Calculated properties

LDA run on ordered Cs0.5Rb0.5 in Pm-3m, (1 1 0)-oriented surface, d_slab = 8.1 Å finished: N(E) within ~0.2 eV of E_F = 0.890 states/eV per atom
PW91 run on Al (aluminum), (110)-oriented slab, around 7 Å in thickness finished: N(E) within ~0.2 eV of E_F = 0.392 states/eV per atom